Simulation summary

According to r2SCAN, K3SbS3 in P213 has a density of 2.60 g/cm³, an energy above competing phases of -108 meV/atom and a cohesive energy of 3.16 eV/atom.
At the r2SCAN level, SrGaN in P4/nmm shows a free path beyond which half of the heat is carried at 300 K by the Boltzmann equation in r2SCAN of 3.5 nm and a share of the heat-carrying phonons' scattering that is by four-phonon collisions at 300 K by the Boltzmann equation in r2SCAN of 25.9 %.
According to r2SCAN, CaTi2N3 in Immm has a formation energy of -1.71 eV per atom.
At the r2SCAN level, Hf2ZrC3 in P-3m1 shows a density of 10.56 g/cm³, an energy above competing phases of 3 meV/atom, a cohesive energy of 7.93 eV/atom and a states at Fermi level of 0.12 per eV per atom.
According to HSE06, with r2SCAN's spin-orbit correction, irarsite (IrAsS) in P213 has a calculated band gap in the photodiode of 2.34 eV.
According to r2SCAN+rVV10, Ag2HgGeS4 in Pc has a volume of 22.8 Å³ per atom.
At the r2SCAN level, the (1 1 -1) Ho6BeS5 surface in C2/m shows a work function of 2.26 eV.
According to perturbation theory (r2SCAN), As2Te2S in R-3m has an electronic permittivity, as AMSET was given it of 28.2.